Relaxed structures from a DFT study of RuCp2 adsorbed on a free monolayer of MoS2, with one top S in 16 missing

They can include metastable forms and reference structures, such as a clean host or a free molecule. Learned potentials proposed many of the starting structures, and made any amorphous part.

A slab (C10H10Mo16RuS31), relaxed in r2SCAN+rVV10 with the first atom held:
68
Lattice="12.6927 0 0 -6.3464 10.9922 0 0 0 24" pbc="T T F"
S 1.587 0.916 5.052
S 4.766 6.419 5.048
S 7.898 6.419 5.045
S -3.191 9.2 5.048
S 6.332 9.176 4.996
S 4.75 0.935 5.103
S 7.917 0.934 5.105
S 11.076 0.915 5.055
S -0.014 3.677 5.081
S 3.168 3.672 5.094
S 6.333 3.675 5.103
S 9.497 3.672 5.095
S -1.599 6.426 5.076
S 1.575 6.427 5.079
S -0.011 9.187 5.091
S 3.166 9.197 5.052
Mo -0.014 1.815 6.611
Mo 3.153 1.835 6.648
Mo 9.512 1.836 6.65
Mo -1.605 4.593 6.637
Mo 1.578 4.592 6.637
Mo 4.753 4.606 6.645
Mo 7.912 4.607 6.645
Mo -0.013 7.349 6.635
Mo -3.213 7.36 6.6
Mo 3.189 7.358 6.607
Mo 6.333 7.396 6.56
Mo -4.822 10.064 6.564
Mo -1.611 10.093 6.644
Mo 1.586 10.092 6.647
Mo 4.796 10.064 6.567
Mo 6.333 1.847 6.662
S 1.525 0.854 8.165
S 4.735 0.923 8.211
S 7.93 0.924 8.213
S 11.141 0.855 8.167
S -0.014 3.656 8.177
S 3.156 3.681 8.2
S 6.331 3.692 8.209
S 9.508 3.684 8.202
S -1.622 6.441 8.173
S 1.594 6.439 8.175
S 4.79 6.504 8.162
S 7.881 6.512 8.155
S -3.272 9.171 8.157
S -0.014 9.171 8.199
S 3.248 9.171 8.162
H 6.362 8.657 9.561
H 7.583 5.034 10.524
C 6.363 8.821 10.627
H 4.925 5.006 10.997
H 4.184 8.781 11.142
H -4.151 9.031 11.101
C -5.175 9.024 11.443
C 7.102 5.244 11.466
C 5.208 8.891 11.464
C 5.697 5.228 11.719
Ru 6.467 7.237 12.138
C 7.769 5.572 12.684
H 8.836 5.66 12.818
C 5.649 9.142 12.799
C 7.076 9.224 12.786
C 5.494 5.54 13.097
H 4.542 5.604 13.601
H -4.984 9.405 13.641
C 6.775 5.753 13.695
H 5.016 9.25 13.666
H 6.959 6.006 14.727

A slab (C10H10Mo16RuS31), relaxed in r2SCAN+rVV10 with the first atom held:
68
Lattice="12.6927 0 0 -6.3464 10.9922 0 0 0 24" pbc="T T F"
S 1.587 0.916 5.052
S -3.193 9.195 5.049
S 6.331 9.173 5
S 4.751 0.932 5.104
S 7.915 0.93 5.109
S 11.074 0.912 5.056
S -0.016 3.675 5.081
S 3.167 3.672 5.092
S 6.333 3.672 5.105
S 9.495 3.67 5.097
S -1.605 6.426 5.081
S 1.572 6.427 5.08
S 4.767 6.42 5.052
S 7.897 6.419 5.053
S -0.013 9.184 5.095
S 3.163 9.197 5.055
Mo -0.016 1.813 6.611
Mo 3.153 1.835 6.647
Mo -1.607 4.59 6.637
Mo 1.575 4.59 6.636
Mo 4.751 4.602 6.645
Mo 7.911 4.604 6.648
Mo -0.016 7.346 6.637
Mo -3.218 7.359 6.61
Mo 3.184 7.357 6.609
Mo 6.333 7.396 6.568
Mo -4.821 10.063 6.564
Mo -1.614 10.09 6.646
Mo 4.792 10.06 6.57
Mo 6.332 1.845 6.666
Mo 9.511 1.833 6.652
Mo 1.584 10.089 6.651
S 1.526 0.856 8.163
S 4.733 0.922 8.212
S 7.929 0.922 8.216
S 11.14 0.853 8.168
S -0.015 3.654 8.177
S 3.155 3.679 8.199
S 6.331 3.692 8.213
S 9.508 3.68 8.204
S -1.622 6.435 8.175
S 1.591 6.436 8.176
S 4.784 6.499 8.158
S 7.876 6.504 8.167
S -3.277 9.175 8.16
S -0.018 9.168 8.203
S 3.247 9.167 8.168
H 6.781 9.009 9.604
H -2.286 8.039 10.559
C 6.588 8.986 10.665
H 9.073 5.721 10.929
H 5.518 7.037 10.943
C 5.915 7.943 11.373
H -5.229 10.92 11.377
C -2.715 7.693 11.487
C -5.747 10.001 11.604
C -3.419 6.466 11.684
Ru 7.941 8.136 12.163
C 5.853 8.316 12.75
C -2.661 8.381 12.737
H -2.191 9.336 12.916
C 6.49 9.587 12.893
C 8.892 6.394 13.059
H 8.346 5.586 13.522
H 5.403 7.739 13.543
C -3.331 7.577 13.71
H 6.607 10.138 13.813
H -3.46 7.819 14.754
